At the DFT-r2SCAN level, Ca3MgHf3ZrO12 (space group R3) shows a strain at the best simple match to Ge(001) of 3.7 %.